Simulation summary

compound; symmetry; method; shear modulus of elasticity [GPa]; elastic modulus (E) [GPa]
Zn5CdCu6; P-3m1; r2SCAN; 36.9; 101
RhAc3O7; Cmcm; r2SCAN; 45; 119
NiMn5N5; P4/mmm; PBEsol; 119; 303
Cd2Te3I2Br2; P21/m; r²SCAN+D4; 9; 23
Rh3Ti3SiP2; P-62m; r²SCAN+rVV10; 103; 268
Cu2Ba2Rb3; P-6m2; r2SCAN; 2; 6
Al2GaSrLiN4; P42/m; r²SCAN+rVV10; 90; 221
CuAgBaSiTe4; Cc; r2SCAN; 17; 45
NbZnMgLaN4; P1; r2SCAN; 59; 150
Pd2NiCu3O6; I4122; r2SCAN; 42; 118
Be6SiO8; Pmn21; r2SCAN; 130; 314
AlBe3AgO5; R3m; r2SCAN; 97; 252